DFT results

At the DFT (r2SCAN) level, La3Pd7Au2 [R-3m] shows a shear modulus of 33.1 GPa, a Young's modulus (Y) of 91.0 GPa, a ν of 0.38, a ρ_calc of 10.9 g/cm³, a hydrostatic bulk modulus of 122 GPa and a universal anisotropy index (5G_V/GR + KV/KR − 6) of 1.0.